H interstitial near the amorphous HfO$_{2}$/amorphous SiO$_{2}$ interface, on the a-HfO$_{2}$ side, 3.8 Å from interface 1, bonds: 1 O at charge +1, 3 Hf at charge -1
functional: HISS
remark: one site in one model; the same calculation in HSE06 missed its lab check
(+1/-1) charge transition level above the VBM of amorphous HfO$_{2}$: 4.58 eV

gas-phase dissociative electron attachment e⁻ + InCp → In + Cp⁻
functional: B2GP-PLYP-D3(BJ)//ωB97X-D3(BJ)
remark: not checked against measurements
thermochemical threshold at 0 K: 1.50 eV

PF$_{3}$/CoAl(110) with mixed Al/Co termination
functional: RPBE//rev-vdW-DF2
remark: the same calculation in rev-vdW-DF2 missed its lab check on binding energies
ΔG$_{ads}$ (harmonic approximation, 200 °C, 10 Pa): -0.06 eV
ΔG$_{ads}$ (harmonic approximation, 300 °C, 10 Pa): 0.19 eV
ΔG$_{ads}$ (harmonic approximation, 400 °C, 10 Pa): 0.44 eV

SiO$_{2}$ (amorphous) on Ga$_{2}$O$_{3}$(010) (β phase), mean line of the regular Si atoms inside the amorphous SiO2 in a stack
functional: PBEsol ΔSCF on HSE06 geometries
remark: one small model of the interface
core-level Si 2p binding energy (from the valence band maximum of β-Ga2O3, calibrated to one measured line): 100.59 eV

model SiOCH: methylated a-SiO$_{2}$, 2.8 Si-CH$_{3}$ nm⁻², 1.4 OH nm⁻², reaction [C5H15N2Si]* + Ru(tmm)(CO)3 → [C5H15N2Si]Ru(tmm)(CO)2* + CO (Ru(tmm)(CO)3 = tricarbonyl(trimethylenemethane)ruthenium) at a full inhibitor layer of tris(dimethylamino)(methyl)silane (bound by SiMe(NMe2)3 + H* → SiC5H15N2* + C2H7N; 0.7 per nm²), 1.45 nm² supercell
functional: r2SCAN+rVV10
remark: an unconfirmed saddle; one patch of a glass that a learned potential made; the slab may have a lower form
d(Ru–N) of the reacting pair at the TS: 2.95 angstrom
d(Ru–C) of the reacting pair at the TS: 2.73 angstrom

amorphous Al$_{2}$O$_{3}$ film surface with an areal OH density of 7.2/nm², reaction BuCCH → C6H9* + H* (by C-H scission; BuCCH = 1-hexyne), 1.11 nm² supercell
functional: optB88-vdW//r2SCAN+rVV10
remark: r2SCAN+rVV10 missed its lab check on barriers; a lower path may exist; includes a surface proton's move; one patch of a glass that a learned potential made; the slab has a lower form
transition-state energy relative to the adsorbed state: 1.37 eV

Si–O bond breaking by OH⁻(aq) in the Si(OH)$_{3}$-OB(OH)$_{2}$ cluster model of borosilicate glass, with 3 extra explicit water molecules and 1 M etchant, via an associative route
functional: PBE0-D3(BJ)/SMD//B3LYP-D4
remark: this method missed its lab check; the change with temperature is unreliable
log10 of the Eyring rate constant per bond (s⁻¹) at 80 °C and 1 M etchant: 3.8

a parallel bilayer of WS2 on MoS2 in AbA CaC stacking, sites lettered from the bottom, anions in capitals, strained to a common lattice, doped by two symmetric gates, carriers at 300 K, atoms held fixed
functional: rev-vdW-DF2
remark: not checked against measurements
fraction of carriers in layer 1 from the bottom at a hole density of 3×10¹³ cm⁻²: 0.47
fraction of carriers in layer 2 from the bottom at a hole density of 3×10¹³ cm⁻²: 0.53
fraction of carriers in layer 1 from the bottom at a hole density of 1×10¹³ cm⁻²: 0.46
fraction of carriers in layer 2 from the bottom at a hole density of 1×10¹³ cm⁻²: 0.54
fraction of carriers in layer 1 from the bottom at a hole density of 0.3×10¹³ cm⁻²: 0.46
fraction of carriers in layer 2 from the bottom at a hole density of 0.3×10¹³ cm⁻²: 0.54

clean Si(001)-(2×1) surface, ε$_{xx}$ = ε$_{yy}$ = +3.0%, reaction Ge (second layer) + Si (top layer) → Ge (top layer) + Si (second layer) (direct exchange between the top two layers; the two bonded atoms swap places directly, with no adatom or vacancy to help), 2.51 nm² surface cell
functional: transition-state theory on HSE06-D3(BJ)//r2SCAN+rVV10
remark: not checked against measurements; a bare dimer is flat rather than buckled in some state; a higher saddle may lie on the way; a structure isn't fully relaxed; its electronic state is in doubt; on this stretched face a flat dimer may be lower; other bonds change too
decadic logarithm of the kinetic constant for passing over the barrier, k in s⁻¹, at 400 °C: -0.2
decadic logarithm of the kinetic constant for passing over the barrier, k in s⁻¹, at 600 °C: 2.9
decadic logarithm of the kinetic constant for passing over the barrier, k in s⁻¹, at 800 °C: 4.9
decadic logarithm of the kinetic constant for passing over the barrier, k in s⁻¹, at 1000 °C: 6.2

molybdenum disilicide (MoSi$_{2}$), [1$\bar{1}$1]-oriented step edge on the (110) face, C11b structure, unreconstructed, one layer high, from the vicinal (3 2 -1) surface with terraces 9.8 Å wide, third lowest-energy edge termination in PBEsol at midway chemical potentials, whose least coordinated atom is Mo with 5 neighbours, with 1 fewer Si atom per period than the crystal and its terraces would have, for the Si atom with 9 neighbours within 3.13 Å
functional: DFT-PBEsol
outward relaxation perpendicular to the vicinal surface relative to the bulk-terminated position: 0.08 angstrom
average relative bond-length change Δd/d$_{bulk}$: 0.1 %

an isolated pair of neutral Pd and La atoms, lowest electronic state found, spin-unrestricted
functional: scalar-relativistic Hartree-Fock
remark: unlike r2SCAN's
number of spin-up minus spin-down electrons with the atoms 0.7 Å apart: 5
number of spin-up minus spin-down electrons with the atoms 1.3 Å apart: 3

bare Mo(110), reaction [C4H7O]* + HfCl4 → Cl* + [C4H7O]HfCl3* at a full inhibitor layer of butanal (bound by butanal → C4H7O* + ½ H2; 5.9 per nm²), less one molecule per cell,, 1.54 nm² cell, gas at 10 Pa
functional: transition-state theory on r2SCAN+rVV10
remark: not checked against measurements; an inhibitor lifts off the surface, over an unknown barrier; an unconfirmed saddle; includes a rearrangement of the surface; the top may be a constrained point on the way into the layer; with estimated vibrations
Arrhenius activation energy at 250 °C, relative to the adsorbed state: 0.64 eV
log10 of the attempt frequency for reaction from the adsorbed state in s⁻¹ at 250 °C: 12.5
log10 of the first-order rate constant for reaction of the adsorbed species, in s⁻¹, at 250 °C: 6.3
log10 of the backward rate constant (s⁻¹) at 250 °C: 4.9
log10 of the forward turnover frequency in s⁻¹ at 250 °C, neglecting the reverse reaction: -2.9

aqueous reaction HF + H14OSi9 (SMILES O[Si]12[SiH2][SiH]3[SiH2][SiH]([SiH2][SiH]1[SiH2]3)[SiH2]2) → H15FOSi9 (SMILES O[Si]1(F)[SiH2][SiH]2[SiH2][SiH2][SiH2][SiH]([SiH2]2)[SiH2]1), un-ionized molecules at 1 M in pure water, without explicit solvation
functional: PBE0-D3(BJ)/SMD//B3LYP-D4
remark: checked against only a few measurements; the continuum hydrates HF too weakly
change in Gibbs energy on reaction at 25 °C: -84.9 kJ mol⁻¹

clean Cu(111) surface, surface Cu atom (bonded to 9 Cu, and to Ru of the adsorbate; 0.2 Å below the adsorbate-free surface's top heavy atom) beside the adsorbed product of the step RuCp2 → Ru(C5H5)* + C5H5*, coverage = 1.14/nm2
functional: PBEsol ΔSCF on r2SCAN+rVV10 geometries
remark: its lab check passed, but had no case like this; the product may have lower forms
Cu 2p3/2 XPS peak position on a Fermi-referenced binding-energy scale calibrated with one measured line: 932.88 eV
Cu 2p3/2 BE shift from the substrate signal: 0.07 eV

Ir(111), with a quarter layer of O in fcc hollows (2×2), C atom (bonded to 3 C and Ru; one of 2 alike) of intact adsorbed Ru(EtCp)2, coverage 0.98 per nm²
functional: PBEsol ΔSCF on r2SCAN+rVV10 geometries
remark: not checked against measurements; partly dissociated, with a bond stretched by over 18%; the hole is probably overscreened in this small cell
core-level C 1s binding-energy shift (relative to C bonded to 3 C and Ru in gaseous Ru(EtCp)2, after adding the adsorbate-free surface's work function): 0.69 eV

aqueous conversion of [Ni(C5H10NO2S)(H2O)3]⁺ (octahedral, triplet, ligand bound by 1 amine N, 1 carboxyl O and 1 thioether S) to [Ni(C5H10NO2S)(H2O)2]⁺ (square pyramidal, triplet, ligand bound by 1 amine N, 1 carboxyl O and 1 thioether S), balanced by liquid water; ligand, in any protonation state: L-methioninate
functional: PBE0-D3(BJ)/SMD//B3LYP-D4 with no outer waters
remark: not checked against measurements
Gibbs energy change under standard-state conditions at 25 °C: 16.4 kJ mol⁻¹

HfO$_{2}$ (Pca2₁) doped with Ce at 37.5% of the cation sublattice, zero external stress, single Hf$_{20}$Ce$_{12}$O$_{64}$ SQS cell, concerted ferroelectric switching via tetragonal geometry
functional: r2SCAN+rVV10
remark: the polar phase is strongly distorted
average displacement of the anions with respect to the cations: 0.361 angstrom
average dynamical charge per anion along the switching path: -1.94 e

HfO$_{2}$($\bar{1}$11) (monoclinic, fluorinated surface, 18.3 F/nm²), ligand transfer F* + Hhfac → hfac* + HF, which hands hfac to a top Hf atom (originally bonded to 5 F and 3 O), 1.31 nm² surface cell
functional: HSE06-D3(BJ)//r2SCAN+rVV10
remark: not checked against measurements; includes a rearrangement after desorption; the starting site has a lower form; the surface is metastable, as it has a lower form
desorption energy of the gaseous reaction product: -0.01 eV

β-ZrF$_{4}$($\bar{1}$11) surface, ligand transfer F* + SiHCl(CH3)2 → Cl* + SiHF(CH3)2, which hands Cl to a top Zr atom (originally bonded to 6 F), 1.80 nm² surface cell
functional: transition-state theory on ωB97M-V//r2SCAN+rVV10
remark: r2SCAN+rVV10 missed its lab check on barriers; the barrier may be largely the molecule's release from another site
log10 of the rate per vacant site in s⁻¹ for barrier crossing from the gas phase, 1 Torr and 150 °C: -4.5
log10 of the rate per vacant site in s⁻¹ for barrier crossing from the gas phase, 1 Torr and 250 °C: -3.6
log10 of the rate per vacant site in s⁻¹ for barrier crossing from the gas phase, 1 Torr and 350 °C: -2.9
log10 of the rate constant (s⁻¹) from the adsorbed state at 150 °C: 0.2
log10 of the rate constant (s⁻¹) from the adsorbed state at 250 °C: 2.5
log10 of the rate constant (s⁻¹) from the adsorbed state at 350 °C: 4.0

reactant-complex minimum on the gas-phase potential energy surface for the silylation TaF$_{5}$ + SiH$_{2}$Cl$_{2}$ → Ta(SiHCl$_{2}$)F$_{4}$ + HF, calculated as a singlet
functional: ωB97X-D3(BJ)
length of the Ta–F bond that is cleaved in the reaction: 1.90 angstrom
Ta–F Mayer BO (bond cleaved in the reaction): 0.92
length of the H–Si bond that is cleaved in the reaction: 1.47 angstrom
H–Si Mayer BO (bond cleaved in the reaction): 0.95
r(Ta–Si) for the bond made in the reaction: 3.73 angstrom
Ta–Si Mayer BO (bond made in the reaction): 0.00

cubic aluminum arsenide, $\mathrm{O_{i}}$, 1 × 10²⁰ neutral defects per cubic centimeter
functional: PBEsol (partly with r2SCAN force constants) + T-matrix and Boltzmann transport
remark: the same calculation in r2SCAN missed its lab check; from a small supercell, whose images affect the defect strongly; rough, as an atom is too loosely held to be harmonic
lattice thermal conductivity κ$_{L}$ at room temperature for a boundary mean free path of 20 nm: 6.48 W/mK
lattice thermal conductivity κ$_{L}$ at room temperature for a boundary mean free path of 100 nm: 13.7 W/mK
lattice thermal conductivity κ$_{L}$ at room temperature for a boundary mean free path of 1000 nm: 25.8 W/mK

zinc-blende indium phosphide (space group F$\bar{4}$3m, no. 216), P vacancy, net charge +1 per defect, number density 1 x 10^20/cm^3, scattering by free charge carriers excluded
functional: PBEsol (partly with r2SCAN force constants) + T-matrix and Boltzmann transport
remark: the same calculation in r2SCAN missed its lab check on dopants that give free carriers; the defect's scattering is probably a little low; a lower structure may have been missed; this charge state may not be the stable one; rough, as an atom is too loosely held to be harmonic
relative reduction in κ$_{ph}$ (300 K): 78 %
additional thermal resistivity at room temperature: 71 m K/kW

wurtzite aluminum nitride (space group P6$_{3}$mc, no. 186), $\mathrm{Cr_{Al}}$, defect charge +1, spin moment 2 μ$_{B}$, concentration 1·10²⁰ cm⁻³, neglecting scattering by free electrons and holes
functional: PBEsol (partly with r2SCAN force constants) + T-matrix and Boltzmann transport
remark: the same calculation in r2SCAN missed its lab check on dopants that give free carriers; the defect's scattering is probably a little low; leaves out scattering by the defect's spin or reorientation
in-plane (⊥ c) lattice thermal conductivity at room temperature: 193 W/mK
c-axis lattice thermal conductivity κ$_{L}$ at room temperature: 180 W/mK

Mg in place of one Sc atom 0.2 Å below the Al/Sc-terminated Al3Sc(111) surface
functional: r2SCAN+rVV10 on rescaled rev-vdW-DF2 geometries
remark: the same calculation in rev-vdW-DF2 missed its lab check on pure metals
substitutional energy of Mg at the Sc site (μ_Mg and μ_Sc from the pure solids): 1.44 eV
segregation energy ΔE$_{seg}$ referenced to a like site 4.9 Å beneath the surface (negative values favour this site): -0.82 eV

gaseous Ru(CO)3(N2)⁺, doublet, cation of: tricarbonyl(dinitrogen)ruthenium
functional: ωB97X-D3(BJ)
Hirshfeld spin population on the dinitrogen ligand: 0.01

surface reaction Si$_{2}$H$_{6}$(ad) → SiH$_{3}$SiH$_{2}$(ad) + H(ad) on the Si termination of C54-TiSi$_{2}$(111) in the presence of 10.3 preadsorbed Cl atoms per nm², surface cell area 1.36 nm²
functional: optB88-vdW//rev-vdW-DF2
remark: not checked against measurements; the surface itself rearranges; the layer rearranges into a lower form than its reference; an adsorbed state may be short-lived; it may split as it lands; the layer rearranges into a higher form than its reference, and a lower one may exist; the layer has a lower arrangement that the search missed; may include a further rebuilding of the surface
energy change of the surface reaction, each species adsorbed on its own: -0.28 eV

Si(111) with one H bonded to every outermost Si atom, etch step (*Si)2Si(OH)2 + H2O2(g) → (*Si)Si(OH)3 + *Si(OH) (H2O2 breaking the Si-Si back bond; once the site has reacted with 1 H2O), 1.15 nm² surface cell
functional: r2SCAN+rVV10
ZPE correction to the reaction energy (separated reactants → product): 0.09 eV

gaseous [BMe2(vinyl)]2
functional: PBE0-D3(BJ)
smallest B-C interatomic distance, central atom to ligand: 1.561 angstrom
longest B-C bond length, centre to ligand: 1.569 angstrom
IAO atomic charge at the B centre: 0.35 e
net atomic charge of the central boron atom by Bader partitioning: 2.02 e
M···M distance (M = central atom): 3.616 angstrom

rhombohedral lithium tantalate (LiTaO$_{3}$) (space group R3c, no. 161), LiNbO$_{3}$ structure, under uniaxial compressive stress along [10$\bar{1}$0]
functional: DFT-r2SCAN
lowest normal-mode frequency of a small supercell at 12% compression strain (center-of-mass translations omitted, negative for an unstable mode): 2.10 THz
lowest normal-mode frequency of a small supercell at 16% compression strain (center-of-mass translations omitted, negative for an unstable mode): 1.50 THz

N2H4 adsorbed on 4H-SiC(0001), with one H on each top Si atom, coverage 1.02 per nm², intact
functional: rev-vdW-DF2//r2SCAN+rVV10
remark: not checked against measurements
adsorption energy (negative if bound): -0.18 eV

HfZrO4 (space group Pc), F on O's site next to Si on Hf's site, polar orthorhombic phase, Hf and Zr in alternate (001) planes, charge +1, on the O site with 2 Hf at 2.04 to 2.13 Å and 1 Zr at 2.17 Å
functional: DFT-r2SCAN
Bader charge on a single O atom at 4.2 Å from the defect centre: -1.32 e
Bader charge on a single O atom at 4.5 Å from the defect centre: -1.32 e

amorphous gallium zinc oxide with an atomic Ga:Zn ratio of 1:2, Zn atom (bonded to 4 O; 2.35 Å from the defect) at interstitial H (charge -1; as a hydroxyl; nearest metals Ga at 2.3 Å, Zn at 2.4 Å, Ga at 2.7 Å, Ga at 2.8 Å and Zn at 2.9 Å)
functional: DFT-r2SCAN
remark: not checked against measurements; a learned potential made the glass; metals trap two of the electrons, and in HSE06 such forms are almost never as stable as charge +1; without the cell's charged background, about 0.2 eV higher per unit of positive charge; with the core hole its sign may differ
initial-state chemical shift of the Zn 1s binding energy from its mean in the defect-free film: 0.15 eV
initial-state chemical shift of the Zn 1s XPS binding energy from the same atom's defect-free value: 0.20 eV